Computed values

Within HSE06, CH5B9Br5Cs [P4/nmm] is found to have a calculated monolayer bandgap E_g of 4.69 eV.
CaIF [P4/nmm] was studied in HSE06, where its calculated monolayer bandgap E_g equals 5.33 eV.
Sb2AsP [Cm] was studied in r2SCAN+rVV10, where its calculated monolayer bandgap E_g equals 0.69 eV, its calculated minimum direct band gap of the monolayer equals 0.96 eV and its calculated single-layer band gap including spin-orbit interaction equals 0.67 eV.
Within HSE06, TaS2Br2 [P-1] is found to have a calculated monolayer bandgap E_g of 2.61 eV.
TiTe5 [Cm] was studied in HSE06, where its calculated monolayer bandgap E_g equals 0.59 eV.
Within HSE06, Mn3TeS8 [R-3m] is found to have a calculated monolayer bandgap E_g of 0.22 eV.
Within r2SCAN+rVV10, TaNi2Te3 [P21/m] is found to have a calculated monolayer bandgap E_g of 0.00 eV.
Zn3(AsO4)2·8H2O [C2/m] was studied in HSE06, where its calculated monolayer bandgap E_g equals 5.59 eV.
Within HSE06, CaPb3Br8 [R-3m] is found to have a calculated monolayer bandgap E_g of 3.95 eV.
Within HSE06, chromium disulfide [R3m] is found to have a calculated monolayer bandgap E_g of 1.18 eV.
LuSI [Pmmn] was studied in r2SCAN+rVV10, where its calculated monolayer bandgap E_g equals 3.02 eV and its calculated single-layer band gap including spin-orbit interaction equals 2.90 eV.
Within HSE06, germanium antimonide [P-3m1] is found to have a calculated monolayer bandgap E_g of 1.09 eV.
Sb2Se2S [R3m] was studied in HSE06, where its calculated monolayer bandgap E_g equals 1.14 eV.
Sn2O(C4O4)·H2O [C2/m] was studied in HSE06, where its calculated monolayer bandgap E_g equals 3.67 eV.
Within r2SCAN+rVV10, PbAc2I2 [R-3m] is found to have a calculated monolayer bandgap E_g of 0.66 eV, a calculated minimum direct band gap of the monolayer of 0.74 eV and a calculated single-layer band gap including spin-orbit interaction of 0.35 eV.
Within r2SCAN+rVV10, C14H16CdN2O6 [P21/c] is found to have a calculated monolayer bandgap E_g of 3.74 eV.